Simulation summary

The reaction O-H* + AlMe2(OiPr) → O-AlMe2* + iPrOH (AlMe2(OiPr) = isopropoxodimethylaluminium) at a full inhibitor layer of acetylacetone (enol) (bound by Hacac + OH* → C5H7O2* + H2O; 3.6 per nm²) on amorphous Al2O3 film surface with an areal OH density of 7.2/nm² (1.11 nm² supercell, gas pressure 10 Pa) was studied in transition-state theory on rev-vdW-DF2//r²SCAN+rVV10 (remark: not checked against measurements; one patch of a glass that a learned potential made; the slab has a lower form; with estimated vibrations), where its log10 of the site-normalized net reaction rate in s⁻¹ at 150 °C, with competing channels neglected equals -13.4, its log10 of the site-normalized net reaction rate in s⁻¹ at 250 °C, with competing channels neglected equals -11.2 and its log10 of the site-normalized net reaction rate in s⁻¹ at 350 °C, with competing channels neglected equals -9.8.

Within a mean-field microkinetic model on r²SCAN+rVV10//rev-vdW-DF2 (worse than guessing on published processes), TiSi2 growth on the Si-terminated (111) surface of C54-phase TiSi2 by thermal ALD (Ti(CH3)Cl3 first, Si2H6 second) (doses: 10 Pa for 2 s then 100 Pa for 10 s, with 5 s purges) (remark: this model missed its lab check; the model has no sink for the precursor's carbon, so any that stays limits growth; saturation is unsure, as dense layers rebuild the surface; no growth of TiSi2, with solid SiC favoured; that may be false, as this functional puts deposition too far uphill) is found to have a net per-cycle Si growth at 400 °C of 0.00 atoms/nm² and a net per-cycle Ti growth at 400 °C of 0.00 atoms/nm².